First-principles data

Calculations on a substrate-free ultrathin film of anatase-type TiO2 (parent space group I41/amd, (101) orientation, 6 cation layers) (2×1 cell, bare, doped with 2 Dy for Ti and 1 O vacancy per 39 Å² cell, dopants in the outermost cation layer) with one-shot HSE06 on r2SCAN+rVV10 orbitals and geometries (remark: not checked against measurements; the k-mesh can miss a band edge; 4f levels left out) yield an ionisation energy (face near the dopants) of 7.16 eV and an ionisation energy (far face) of 8.39 eV.
Calculations on an isolated slab with 5 metal-atom layers built from bulk ferroelectric Pca21 ZrO2 in the (101) orientation (polar axis c, bare) with one-shot HSE06 on r2SCAN+rVV10 orbitals and geometries (remark: not checked against measurements; it may have no barrier to the lower form; only metastable; the k-mesh can miss a band edge) yield an ionisation energy (polarization's positive face) of 5.98 eV, an ionisation energy (polarization's negative face) of 7.37 eV, an electron affinity (polarization's positive face) of 1.35 eV, an electron affinity (polarization's negative face) of 2.74 eV and a calculated band gap (counting any surface states) of 4.63 eV.
With one-shot HSE06 on r2SCAN+rVV10 orbitals and geometries, we obtain for free-standing wz-AlN(10-10) (bulk space group P6_3mc, thickness of 6 cation layers) (3×2 cell, bare, doped with 1 La for Al per 92 Å² cell, dopants in the second cation layer) (remark: not checked against measurements; the k-mesh can miss a band edge) an ionisation energy (face near the dopants) of 5.77 eV, an ionisation energy (far face) of 6.44 eV, an electron affinity (face near the dopants) of 2.41 eV, an electron affinity (far face) of 3.09 eV and a calculated band gap (counting any surface states) of 3.35 eV.
Calculations on a free-standing (101) slab of tetragonal (P42/nmc) Hf0.5Zr0.5O2 with 6 cation layers (indexed on a 3.6 × 3.6 × 5.2 Å cell, Hf and Zr in alternate planes, with 2 H2O taken up on each face, doped with 1 Ge for Hf per 45 Å² cell, dopants in the outermost cation layer at the face with the higher vacuum level before doping) with one-shot HSE06 on r2SCAN+rVV10 orbitals and geometries (remark: not checked against measurements; sensitive to the arrangement of H; the k-mesh can miss a band edge) yield an ionisation energy (face with the higher vacuum level before doping) of 7.57 eV, an ionisation energy (face with the lower vacuum level before doping) of 7.43 eV, an electron affinity (face with the higher vacuum level before doping) of 1.71 eV, an electron affinity (face with the lower vacuum level before doping) of 1.57 eV and a calculated band gap (counting any surface states) of 5.86 eV.
Calculations on a free-standing (100) film of 6 cation layers cut from body-centred tetragonal (P42/mnm) AlN (indexed on a 5.3 × 5.3 × 3.1 Å cell, 2×1 cell, with 3 H2O taken up on each face per 33 Å² cell) with one-shot HSE06 on r2SCAN+rVV10 orbitals and geometries (remark: this method missed its lab check; sensitive to the arrangement of H; the k-mesh can miss a band edge) yield an ionisation energy (from the bulk band edge, mean of both faces) of 6.05 eV.
With one-shot HSE06 on r2SCAN+rVV10 orbitals and geometries, we obtain for an isolated slab with 8 metal-atom layers built from bulk ferroelectric Pca21 Hf0.5Zr0.5O2 in the (110) orientation (polar axis c, Hf and Zr in alternate planes, with 1 × (O added as a peroxide) on each face per 37 Å² cell) (remark: this method missed its lab check; the k-mesh can miss a band edge) an ionisation energy (from the bulk band edge, mean of both faces) of 8.15 eV.
With one-shot HSE06 on r2SCAN+rVV10 orbitals and geometries, we obtain for a 6-cation-layer (0001) free-standing slab of La2O3 in the hexagonal P-3m1 phase (indexed on a 3.9 × 3.9 × 6.1 Å cell, 2×2 cell, bare, doped with 1 Sc for La per 53 Å² cell, dopants in the second cation layer) (remark: not checked against measurements; the k-mesh can miss a band edge) an ionisation energy (face near the dopants) of 6.08 eV, an ionisation energy (far face) of 5.94 eV, an electron affinity (face near the dopants) of 1.06 eV, an electron affinity (far face) of 0.92 eV and a calculated band gap (counting any surface states) of 5.01 eV.
Calculations on a freestanding (111)-oriented monoclinic HfO2 (P21/c) thin film with a thickness of 6 cation layers (bare, doped with 1 La for Hf and 1 interstitial H per 49 Å² cell, dopants in the middle layers) with r2SCAN+rVV10 (remark: not checked against measurements; the k-mesh can miss a band edge) yield an ionisation energy (face with the higher vacuum level) of 7.17 eV, an ionisation energy (face with the lower vacuum level) of 7.11 eV, an electron affinity (face with the higher vacuum level) of 2.69 eV, an electron affinity (face with the lower vacuum level) of 2.64 eV and a calculated band gap (counting any surface states) of 4.48 eV.
With one-shot HSE06 on r2SCAN+rVV10 orbitals and geometries, we obtain for a free-standing (10-10) film of 6 cation layers cut from wurtzite (P63mc) GaN (2×1 cell, bare, doped with 1 Sc for Ga per 33 Å² cell, dopants in the middle layers) (remark: not checked against measurements; the k-mesh can miss a band edge) an ionisation energy (face with the higher vacuum level) of 6.54 eV, an ionisation energy (face with the lower vacuum level) of 6.46 eV, an electron affinity (face with the higher vacuum level) of 3.62 eV, an electron affinity (face with the lower vacuum level) of 3.54 eV and a calculated band gap (counting any surface states) of 2.92 eV.
With one-shot HSE06 on r2SCAN+rVV10 orbitals and geometries, we obtain for a freestanding (001)-oriented monoclinic ZrO2 (P21/c) thin film with a thickness of 6 cation layers (2×1 cell, bare, doped with 1 Ca for Zr and 1 O vacancy per 54 Å² cell, dopants in the second cation layer) (remark: not checked against measurements; includes a move of the O vacancy to the surface; the k-mesh can miss a band edge) an ionisation energy (face near the dopants) of 7.70 eV, an ionisation energy (far face) of 8.86 eV, an electron affinity (face near the dopants) of 2.32 eV, an electron affinity (far face) of 3.48 eV and a calculated band gap (counting any surface states) of 5.38 eV.
Calculations on a free-standing TiO2(100) thin film (rutile, P42/mnm, 6 cation layers) (2×2 cell, with 1 × (O replaced by 2 Cl) on each face per 54 Å² cell) with one-shot HSE06 on r2SCAN+rVV10 orbitals and geometries (remark: not checked against measurements; the k-mesh can miss a band edge) yield an ionisation energy (mean of both faces) of 8.84 eV.
With one-shot HSE06 on r2SCAN+rVV10 orbitals and geometries, we obtain for a free-standing (100) film of 6 cation layers cut from polar orthorhombic (Pca21) ZrO2 (polar axis c, 1×2 cell, bare, doped with 1 Ba for Zr and 1 O vacancy per 51 Å² cell, dopants in the outermost cation layer) (remark: not checked against measurements; the doped film is only metastable; the k-mesh can miss a band edge) an ionisation energy (face near the dopants) of 6.61 eV, an ionisation energy (far face) of 8.35 eV, an electron affinity (face near the dopants) of 1.79 eV, an electron affinity (far face) of 3.53 eV and a calculated band gap (counting any surface states) of 4.82 eV.
With r2SCAN+rVV10, we obtain for an unsupported (110) thin film of fluorite-structured CeO2 (Fm-3m) with 8 cation layers (at +2% biaxial strain, bare) (remark: the same calculation in HSE06 missed its lab check; the k-mesh can miss a band edge) an ionisation energy (from the bulk band edge, mean of both faces) of 5.53 eV.
Calculations on a freestanding (-111)-oriented monoclinic Hf0.5Zr0.5O2 (P21/c) thin film with a thickness of 6 cation layers (Hf and Zr in alternate planes, 2×1 cell, bare, doped with 2 La for Hf and 1 O vacancy per 88 Å² cell, dopants in the outermost cation layer) with one-shot HSE06 on r2SCAN+rVV10 orbitals and geometries (remark: not checked against measurements; the k-mesh can miss a band edge) yield an ionisation energy (face near the dopants) of 6.76 eV, an ionisation energy (far face) of 7.59 eV, an electron affinity (face near the dopants) of 1.61 eV, an electron affinity (far face) of 2.44 eV and a calculated band gap (counting any surface states) of 5.15 eV.
Calculations on an isolated GaN(100) slab of 8 cation planes built from the B1 (Fm-3m) phase (2×2 cell, with 3 H2O taken up on each face per 36 Å² cell) with r2SCAN+rVV10 (remark: the same calculation in HSE06 missed its lab check; it may have no barrier to the lower form; sensitive to the arrangement of H; only metastable; the k-mesh can miss a band edge) yield an ionisation energy (from the bulk band edge, mean of both faces) of 4.80 eV.
Calculations on a free-standing (001) slab of antipolar orthorhombic (Pbca) Hf0.5Zr0.5O2 with 6 cation layers (indexed on a 10.0 × 5.2 × 5.1 Å cell, Hf and Zr in alternate planes, bare, doped with 2 Gd for Hf and 1 O vacancy per 53 Å² cell, dopants in the outermost cation layer) with r2SCAN+rVV10 (remark: not checked against measurements; includes a lasting rearrangement of the host; the k-mesh can miss a band edge; 4f levels left out) yield an ionisation energy (face near the dopants) of 6.80 eV, an ionisation energy (far face) of 6.97 eV, an electron affinity (face near the dopants) of 2.92 eV, an electron affinity (far face) of 3.09 eV and a calculated band gap (counting any surface states) of 3.88 eV.